the Pt-Al compound PtAl7 [Fmmm] was studied in PBEsol, where its ρ(300 K) equals 13.3 μΩ cm. Ca2In2S5 [P-3m1] was studied in rVV10, where its theoretical E_gap equals 0.47 eV. Within HISS, InGa2N2As [P3m1] is found to have a mean atomic volume of 15.8 Å³/atom. Within r2SCAN+D3(BJ)-ATM, RbLiMoO4 (rubidium lithium molybdenum oxide) [I-4] is found to have a lowest zone-centre optic mode frequency (negative when imaginary) of 80.07 cm-1, an orientationally averaged electronic relative permittivity ε_r,∞ of 2.561, a static refractive index n(0) averaged over directions of 1.600 and a birefringence n_∥ − n_⊥ relative to the optic axis of 0.011. the Pd-In compound PdIn [Pm-3m] (+1.6% uniaxial strain along [110]) was studied in SevenNet-l3i5 (machine-learned potential) (remark: without LO-TO splitting), where its highest-frequency Γ mode without LO–TO splitting equals 128 cm-1. Within r2SCAN, the Pd-Ag compound Pd5Ag3 [Cmmm] is found to have a longest Ag–neighbour distance in the first coordination sphere of 2.847 Å. B20 PtAl [P213] was studied in HSE06, where its density of states N(E) averaged over approximately E_F ± 0.2 eV equals 0.156 states/eV per atom. KBiO2 (potassium bismuth oxide) [C2/c] (+3% biaxial strain in the (010) plane, other dimensions held) was studied in B1WC, where its theoretical smallest direct gap equals 2.827 eV. Sr2Tl3GaP4 (strontium thallium gallium phosphide) [Cm] was studied in HSE06, where its ΔE_f equals -0.50 eV/atom. MgAg2SiS4 [P-42m] was studied in r2SCAN (remark: doubtful: two programs disagree under PBEsol), where its electron band mass equals 0.37 m_e. Within HSE06, zinc-blende AlAs (+1% biaxial strain in the (111) plane) is found to have a theoretical E_gap of 2.06 eV. Experiment gives unstrained AlAs (zinc blende, F-43m) a band gap of 2.2 eV (300 K). MgIn2Se4 (magnesium indium selenide) [R-3m] was studied in r2SCAN+rVV10 (remark: doubtful: it includes the strain energy of another functional's geometry), where its ΔE_f equals -0.91 eV/atom.